Simulation summary

Crystal  Symmetry  Case  Method  Remark  Result
4H-SiC  P63mc  Mg on Si's site next to interstitial H, on the quasi-cubic site of Si, net spin 2 μB at charge +1 and 1 μB at charge 0, in a metastable form at charge +1  HISS  such values missed their lab check  emission width at 0 K (electron capture at charge +1) 0.40 eV
monoclinic hafnium oxide  -  oxygen–hafnium divacancy, on the O site with 3 Hf neighbours at a mean 2.08 Å, net spin 0 μB at charge -2 and 1 μB at charge -3, in a metastable form at charge -2  DD-r²SCAN  the host also self-traps holes; such values missed their lab check  emission width at 0 K (hole capture at charge -3) 0.52 eV